- Si2H2Cl4 (P21/c), at 4 GPa: rVV10 V/N 18.3 A^3/atom
- TiFe2Al (P4/mmm): vdW-DF2 V/N 12.9 A^3/atom
- PbSiC3 (R3m): r2SCAN+rVV10 V/N 12.5 A^3/atom
- Al10WTi (P312), +1.5% biaxial strain in the (0001) plane: PBEsol V/N 15.9 A^3/atom